Relaxed structures from a DFT study of these cases:
- solid Lu(C9H15O2)3(bipy) (C9H15O2 has SMILES CC(C)C(=O)C=C([O-])C(C)C); molecular crystal, hypothetical packing copied from the Er analogue
- gaseous Lu(C9H15O2)3(bipy) (C9H15O2 has SMILES CC(C)C(=O)C=C([O-])C(C)C); hypothetical packing copied from the Er analogue

They can include metastable forms, forms that only their symmetry keeps from distorting, and reference structures, such as a clean host or a free molecule. Many lattices were held, and may come from another functional.

The crystal (LuC37H53N2O6), relaxed in rev-vdW-DF2 with the lattice free:
{"group": "P-1", "cell": {"a": 12.865, "b": 16.757, "c": 17.235, "alpha": 91.16, "beta": 91.94, "gamma": 94.45}, "sites": [["C", "2i", 0.0087, 0.3067, 0.8257], ["C", "2i", 0.011, 0.7165, 0.7577], ["C", "2i", 0.0115, 0.565, 0.7568], ["C", "2i", 0.0458, 0.3477, 0.8947], ["C", "2i", 0.0545, 0.9504, 0.2024], ["C", "2i", 0.0556, 0.644, 0.7958], ["C", "2i", 0.0582, 0.8855, 0.0725], ["C", "2i", 0.0662, 0.9211, 0.9332], ["C", "2i", 0.0664, 0.6413, 0.2975], ["C", "2i", 0.0664, 0.086, 0.2672], ["C", "2i", 0.0903, 0.6682, 0.2152], ["C", "2i", 0.1034, 0.8614, 0.5622], ["C", "2i", 0.1045, 0.9632, 0.3437], ["C", "2i", 0.107, 0.93, 0.1355], ["C", "2i", 0.112, 0.004, 0.2651], ["C", "2i", 0.1138, 0.4476, 0.032], ["C", "2i", 0.1142, 0.4487, 0.5077], ["C", "2i", 0.1172, 0.875, 0.9985], ["C", "2i", 0.118, 0.7865, 0.9753], ["C", "2i", 0.1353, 0.3286, 0.937], ["C", "2i", 0.147, 0.7746, 0.4491], ["C", "2i", 0.1478, 0.5209, 0.4743], ["C", "2i", 0.1511, 0.4329, 0.5821], ["C", "2i", 0.1709, 0.3734, 0.0129], ["C", "2i", 0.1736, 0.6521, 0.7891], ["C", "2i", 0.1743, 0.7387, 0.2181], ["C", "2i", 0.1846, 0.2154, 0.5532], ["C", "2i", 0.1901, 0.8386, 0.5087], ["C", "2i", 0.2156, 0.575, 0.5176], ["C", "2i", 0.2205, 0.0698, 0.5617], ["C", "2i", 0.2217, 0.4893, 0.6211], ["C", "2i", 0.2278, 0.149, 0.0324], ["C", "2i", 0.2354, 0.9889, 0.762], ["C", "2i", 0.2383, 0.6549, 0.8566], ["C", "2i", 0.258, 0.3992, 0.7333], ["C", "2i", 0.2605, 0.1564, 0.5835], ["C", "2i", 0.2739, 0.4726, 0.6962], ["C", "2i", 0.2768, 0.1647, 0.6718], ["C", "2i", 0.2797, 0.1306, 0.1012], ["C", "2i", 0.2806, 0.8094, 0.5571], ["C", "2i", 0.2806, 0.332, 0.2322], ["C", "2i", 0.2831, 0.918, 0.7502], ["C", "2i", 0.2891, 0.394, 0.0148], ["C", "2i", 0.2938, 0.389, 0.3032], ["C", "2i", 0.302, 0.0495, 0.9629], ["C", "2i", 0.302, 0.0037, 0.8885], ["C", "2i", 0.3024, 0.4767, 0.2777], ["C", "2i", 0.3195, 0.3847, 0.7988], ["C", "2i", 0.344, 0.8899, 0.8107], ["C", "2i", 0.3448, 0.6814, 0.8571], ["C", "2i", 0.3466, 0.139, 0.3572], ["C", "2i", 0.348, 0.0701, 0.0991], ["C", "2i", 0.3531, 0.9332, 0.8808], ["C", "2i", 0.3593, 0.029, 0.0293], ["C", "2i", 0.3772, 0.8552, 0.56], ["C", "2i", 0.3793, 0.167, 0.7035], ["C", "2i", 0.3884, 0.3573, 0.43], ["C", "2i", 0.3923, 0.3714, 0.35], ["C", "2i", 0.3946, 0.4442, 0.8256], ["C", "2i", 0.4023, 0.6938, 0.9362], ["C", "2i", 0.4039, 0.5163, 0.7868], ["C", "2i", 0.4054, 0.1821, 0.7825], ["C", "2i", 0.4206, 0.6119, 0.9709], ["C", "2i", 0.4433, 0.099, 0.3853], ["C", "2i", 0.4454, 0.6983, 0.3963], ["C", "2i", 0.452, 0.7244, 0.1574], ["C", "2i", 0.4554, 0.8722, 0.1328], ["C", "2i", 0.4592, 0.8425, 0.6136], ["C", "2i", 0.4601, 0.0248, 0.3344], ["C", "2i", 0.4715, 0.3497, 0.5649], ["C", "2i", 0.4786, 0.3484, 0.477], ["C", "2i", 0.4792, 0.8086, 0.1921], ["C", "2i", 0.4857, 0.4377, 0.5928], ["C", "2i", 0.4959, 0.2538, 0.0688], ["H", "2i", 0.002, 0.3965, 0.9153], ["H", "2i", 0.0113, 0.5877, 0.2969], ["H", "2i", 0.0173, 0.0991, 0.0734], ["H", "2i", 0.0176, 0.9211, 0.7219], ["H", "2i", 0.0221, 0.9472, 0.3561], ["H", "2i", 0.0293, 0.4338, 0.0371], ["H", "2i", 0.0312, 0.7181, 0.6961], ["H", "2i", 0.0324, 0.6898, 0.3296], ["H", "2i", 0.033, 0.5635, 0.6954], ["H", "2i", 0.0372, 0.6436, 0.8579], ["H", "2i", 0.0375, 0.7597, 0.9653], ["H", "2i", 0.038, 0.8834, 0.5278], ["H", "2i", 0.0427, 0.5133, 0.7857], ["H", "2i", 0.044, 0.7729, 0.786], ["H", "2i", 0.06, 0.4051, 0.4761], ["H", "2i", 0.0723, 0.9862, 0.9453], ["H", "2i", 0.0738, 0.8087, 0.5944], ["H", "2i", 0.0743, 0.4416, 0.241], ["H", "2i", 0.0743, 0.2862, 0.2386], ["H", "2i", 0.0763, 0.1166, 0.2117], ["H", "2i", 0.0832, 0.7969, 0.4135], ["H", "2i", 0.1029, 0.9101, 0.8776], ["H", "2i", 0.1049, 0.1248, 0.3138], ["H", "2i", 0.1104, 0.2074, 0.5833], ["H", "2i", 0.1158, 0.7208, 0.4789], ["H", "2i", 0.1188, 0.6178, 0.1818], ["H", "2i", 0.1214, 0.5355, 0.4158], ["H", "2i", 0.1258, 0.4929, 0.9869], ["H", "2i", 0.1263, 0.3768, 0.6093], ["H", "2i", 0.1314, 0.9088, 0.6047], ["H", "2i", 0.139, 0.6275, 0.3286], ["H", "2i", 0.1392, 0.0032, 0.3908], ["H", "2i", 0.1436, 0.0553, 0.5866], ["H", "2i", 0.1444, 0.4749, 0.0878], ["H", "2i", 0.1453, 0.9078, 0.3436], ["H", "2i", 0.1458, 0.7901, 0.2494], ["H", "2i", 0.154, 0.3288, 0.0588], ["H", "2i", 0.1552, 0.7519, 0.0209], ["H", "2i", 0.1606, 0.7801, 0.9215], ["H", "2i", 0.1687, 0.2061, 0.4902], ["H", "2i", 0.1745, 0.1965, 0.0302], ["H", "2i", 0.186, 0.0133, 0.717], ["H", "2i", 0.1879, 0.9534, 0.1304], ["H", "2i", 0.1942, 0.7584, 0.1595], ["H", "2i", 0.1949, 0.0126, 0.2498], ["H", "2i", 0.1985, 0.9004, 0.0093], ["H", "2i", 0.1997, 0.3524, 0.7115], ["H", "2i", 0.2018, 0.646, 0.9124], ["H", "2i", 0.2076, 0.7571, 0.4098], ["H", "2i", 0.2114, 0.0623, 0.4981], ["H", "2i", 0.216, 0.3478, 0.1933], ["H", "2i", 0.2172, 0.2777, 0.5631], ["H", "2i", 0.2197, 0.8924, 0.4779], ["H", "2i", 0.2259, 0.3793, 0.3405], ["H", "2i", 0.2346, 0.4889, 0.2401], ["H", "2i", 0.2435, 0.6327, 0.4948], ["H", "2i", 0.2459, 0.7214, 0.2483], ["H", "2i", 0.2646, 0.2695, 0.2499], ["H", "2i", 0.2674, 0.1639, 0.1548], ["H", "2i", 0.2732, 0.8854, 0.6947], ["H", "2i", 0.2745, 0.0264, 0.5828], ["H", "2i", 0.2771, 0.0965, 0.3582], ["H", "2i", 0.3062, 0.5187, 0.3278], ["H", "2i", 0.3089, 0.4404, 0.9722], ["H", "2i", 0.3092, 0.3277, 0.8282], ["H", "2i", 0.3137, 0.3595, 0.4581], ["H", "2i", 0.3167, 0.4174, 0.0727], ["H", "2i", 0.3306, 0.341, 0.0004], ["H", "2i", 0.3338, 0.1921, 0.3934], ["H", "2i", 0.337, 0.1692, 0.5572], ["H", "2i", 0.3475, 0.5733, 0.9723], ["H", "2i", 0.3494, 0.7237, 0.975], ["H", "2i", 0.3531, 0.3355, 0.1998], ["H", "2i", 0.3565, 0.1594, 0.2973], ["H", "2i", 0.367, 0.67, 0.406], ["H", "2i", 0.3715, 0.8672, 0.1162], ["H", "2i", 0.372, 0.7187, 0.1318], ["H", "2i", 0.3734, 0.489, 0.2445], ["H", "2i", 0.3831, 0.8348, 0.8028], ["H", "2i", 0.3868, 0.9068, 0.5222], ["H", "2i", 0.3904, 0.9819, 0.3337], ["H", "2i", 0.3917, 0.0547, 0.1515], ["H", "2i", 0.3929, 0.3245, 0.5801], ["H", "2i", 0.3983, 0.9113, 0.9295], ["H", "2i", 0.4111, 0.9806, 0.027], ["H", "2i", 0.4242, 0.4732, 0.5688], ["H", "2i", 0.4325, 0.8174, 0.2437], ["H", "2i", 0.4328, 0.079, 0.4456], ["H", "2i", 0.4388, 0.5348, 0.426], ["H", "2i", 0.4423, 0.2815, 0.1078], ["H", "2i", 0.4427, 0.1626, 0.6636], ["H", "2i", 0.4455, 0.4353, 0.8761], ["H", "2i", 0.4481, 0.7601, 0.4199], ["H", "2i", 0.4534, 0.6195, 0.0306], ["H", "2i", 0.4565, 0.2444, 0.0112], ["H", "2i", 0.4566, 0.7002, 0.3333], ["H", "2i", 0.4582, 0.678, 0.2013], ["H", "2i", 0.4619, 0.5646, 0.8049], ["H", "2i", 0.4722, 0.0063, 0.6449], ["H", "2i", 0.4743, 0.0426, 0.2742], ["H", "2i", 0.4763, 0.933, 0.1569], ["H", "2i", 0.4765, 0.5806, 0.9365], ["H", "2i", 0.4855, 0.4421, 0.6566], ["H", "2i", 0.4908, 0.8052, 0.9077], ["H", "2i", 0.4933, 0.2869, 0.8886], ["H", "2i", 0.4995, 0.1358, 0.9197], ["Lu", "2i", 0.1617, 0.1614, 0.8406], ["Lu", "2i", 0.3631, 0.6671, 0.6668], ["N", "2i", 0.2391, 0.1103, 0.9646], ["N", "2i", 0.2443, 0.0312, 0.8292], ["N", "2i", 0.2518, 0.5601, 0.5893], ["N", "2i", 0.3451, 0.5308, 0.7238], ["O", "2i", 0.0357, 0.1457, 0.9282], ["O", "2i", 0.0409, 0.0716, 0.7857], ["O", "2i", 0.0521, 0.249, 0.7938], ["O", "2i", 0.1915, 0.2721, 0.9168], ["O", "2i", 0.1955, 0.1678, 0.712], ["O", "2i", 0.2064, 0.6596, 0.7205], ["O", "2i", 0.2617, 0.7453, 0.5949], ["O", "2i", 0.3393, 0.191, 0.8354], ["O", "2i", 0.3958, 0.6969, 0.796], ["O", "2i", 0.4302, 0.6552, 0.5493], ["O", "2i", 0.4553, 0.7878, 0.6641], ["O", "2i", 0.4756, 0.3722, 0.3116]]}

A free molecule (37 C, 53 H, 1 Lu, 2 N and 6 O atoms), relaxed in rev-vdW-DF2:
99
pbc="F F F"
H -0.615 3.811 5.34
H 4.731 4.476 0.88
H -2.401 2.172 4.641
H 4.659 2.942 -1.122
H 1.368 4.118 3.879
H 2.886 4.366 2.538
H 0.337 -2.266 4.303
H 1.022 -2.857 -3.424
H -2.802 2.154 -3.08
H -2.078 0.911 2.487
H 2.715 1.358 -1.337
H -2.744 -3.168 1.181
H -3.328 -4.238 2.492
H -1.63 -4.328 1.947
H -4.152 -2.227 3.81
H -3.588 -1.123 2.525
H -3.042 -0.89 4.212
H 4.036 -1.119 2.036
H 3.626 -2.743 2.644
H 4.786 -1.726 3.544
H 2.239 0.79 4.775
H 3.254 0.965 3.316
H 3.964 0.332 4.828
H -3.177 -2.26 -4.399
H -1.677 -1.314 -4.6
H -2.776 -0.948 -3.249
H -3.388 -3.97 -2.545
H -3.047 -2.704 -1.326
H -2.072 -4.192 -1.359
H 3.599 -3.668 -1.25
H 3.916 -2.189 -0.302
H 5.111 -2.758 -1.508
H 3.13 -3.472 -3.787
H 4.58 -2.477 -4.022
H 2.989 -1.859 -4.535
H 0.154 0.32 -4.752
H 1.541 1.058 -3.923
H 1.058 1.645 -5.542
H -0.152 4.396 -3.25
H 0.893 4.029 -4.65
H 1.36 3.479 -3.016
H -4.028 2.095 1.273
H -5.574 2.561 0.512
H -4.094 3.506 0.187
H -4.226 -0.305 0.272
H -4.565 -0.495 -1.464
H -5.814 0.195 -0.39
H -1.786 -3.055 4.105
H 2.514 -1.71 4.645
H -1.139 -3.531 -3.596
H 3.809 -0.816 -2.374
H -1.107 2.493 -4.57
H -4.629 1.986 -1.743
O -1.117 -1.139 1.532
O 1.521 -0.423 1.801
O -0.912 -1.29 -1.229
O 1.771 -0.786 -0.928
O 0.151 1.398 -1.754
O -1.982 1.077 -0.042
C -0.523 3.241 4.414
C 3.909 3.771 0.741
C -1.511 2.336 4.033
C 3.872 2.926 -0.366
C 0.589 3.412 3.595
C 2.876 3.707 1.671
C 0.284 -1.719 3.361
C 0.82 -2.194 -2.584
C -2.123 1.809 -2.298
C -1.338 1.629 2.844
C 2.798 2.047 -0.496
C 0.691 2.666 2.413
C 1.832 2.793 1.474
C -0.921 -1.754 2.635
C 1.442 -1.06 2.903
C -0.525 -2.034 -2.187
C 1.895 -1.567 -1.937
C -0.743 1.792 -2.576
C -2.667 1.472 -1.045
N -0.264 1.781 2.057
N 1.805 1.977 0.4
C -2.472 -3.644 2.136
C -3.29 -1.645 3.448
C 3.86 -1.711 2.948
C 3.06 0.335 4.199
C -2.356 -1.763 -3.858
C -2.59 -3.453 -1.99
C 4.036 -2.657 -1.29
C 3.512 -2.439 -3.759
C 0.681 1.271 -4.577
C 0.508 3.636 -3.697
C -4.487 2.49 0.354
C -4.731 0.155 -0.591
C -2.097 -2.568 3.164
C 2.709 -1.092 3.752
C -1.619 -2.768 -2.958
C 3.337 -1.818 -2.374
C -0.235 2.309 -3.918
C -4.173 1.567 -0.829
Lu 0.07 0.177 0.149

A free molecule (37 C, 53 H, 1 Lu, 2 N and 6 O atoms), relaxed in rev-vdW-DF2:
99
pbc="F F F"
H 1.085 -3.199 -5.565
H -5.24 -0.804 -3.767
H 2.96 -2.555 -4.003
H -5.316 0.526 -1.624
H -1.222 -2.449 -5.04
H -3.063 -1.718 -4.533
H 1.348 -4.609 0.535
H -1.096 1.623 4.224
H 1.301 4.414 -1.082
H 2.395 -1.181 -1.972
H -3.169 0.855 -0.354
H 3.621 -1.115 2.189
H 4.754 -2.435 2.611
H 3.04 -2.53 3.102
H 4.294 -1.379 -0.295
H 4.165 -2.982 -1.078
H 5.409 -2.694 0.167
H -2.992 -3.46 0.704
H -2.102 -4.392 1.934
H -3.153 -5.241 0.767
H -0.948 -4.667 -2.255
H -2.342 -3.659 -1.775
H -2.455 -5.439 -1.688
H 2.356 4.264 3.413
H 0.67 4.229 2.829
H 1.965 3.529 1.827
H 3.487 2.155 4.229
H 3.176 1.364 2.654
H 2.64 0.584 4.162
H -4.343 -0.091 1.467
H -4.323 1.599 2.05
H -5.298 0.371 2.901
H -2.363 -1.541 4.341
H -3.104 -1.918 2.764
H -4.141 -1.533 4.17
H -1.457 4.316 1.646
H -2.714 3.372 0.823
H -2.819 5.157 0.853
H -1.743 4.431 -2.697
H -2.997 5.211 -1.692
H -2.884 3.429 -1.762
H 3.559 0.96 -2.903
H 4.7 2.294 -3.233
H 2.998 2.419 -3.758
H 4.109 1.099 -0.356
H 4.029 2.675 0.464
H 5.295 2.379 -0.76
H 3.458 -3.99 1.102
H -0.719 -5.453 0.127
H 1.001 2.448 4.544
H -3.202 0.813 4.178
H -0.741 5.286 -0.566
H 3.394 3.781 -1.684
O 1.716 -1.306 0.396
O -0.845 -2.187 -0.085
O 0.85 1.039 1.595
O -1.689 -0.028 1.396
O -0.925 2.02 -0.481
O 1.585 1.101 -1.159
C 0.892 -2.604 -4.67
C -4.337 -0.634 -3.178
C 1.93 -2.252 -3.81
C -4.383 0.101 -1.996
C -0.401 -2.184 -4.375
C -3.116 -1.149 -3.606
C 1.022 -3.578 0.385
C -0.855 1.23 3.235
C 0.953 3.385 -0.974
C 1.626 -1.495 -2.68
C -3.199 0.287 -1.285
C -0.629 -1.426 -3.218
C -1.969 -0.924 -2.832
C 1.965 -2.549 0.561
C -0.333 -3.343 0.074
C 0.436 1.467 2.722
C -1.835 0.482 2.562
C -0.401 3.171 -0.654
C 1.868 2.345 -1.226
N 0.381 -1.098 -2.385
N -2.024 -0.217 -1.685
C 3.723 -2.205 2.301
C 4.373 -2.465 -0.127
C -2.452 -4.401 0.89
C -1.783 -4.579 -1.541
C 1.615 3.663 2.863
C 2.763 1.555 3.656
C -4.35 0.543 2.367
C -3.193 -1.289 3.663
C -2.129 4.303 0.775
C -2.297 4.362 -1.748
C 3.661 2.055 -2.957
C 4.243 2.182 -0.497
C 3.392 -2.896 0.972
C -1.28 -4.527 -0.091
C 1.426 2.294 3.537
C -3.158 0.195 3.264
C -1.345 4.362 -0.542
C 3.305 2.684 -1.605
Lu -0.059 -0.042 -0.142
